{"compound": "wurtzite silicon carbide", "system": "-1.5% axial strain in the [11-20] direction", "method": "GLLB-SC", "theoretical minimum direct band gap [eV]": 5.477, "experimental value": "unstrained SiC (cubic, F-43m): smallest direct gap = 6.0 eV (300 K)"}
{"compound": "Cd3SSeTe", "space_group": "P3m1", "method": "GGA-PBEsol", "cell volume per atom [A^3/atom]": 29}